With LDA (VWN), we obtain for a (0001) film of Li (about 15 Å thick, with Mn for the outermost Li) an electronic density of states near the Fermi level (within about 0.2 eV) of 0.778 states/eV per atom, a spin polarization around the Fermi energy of -40.49 % and a largest on-site spin moment of 4.005 Bohr magnetons.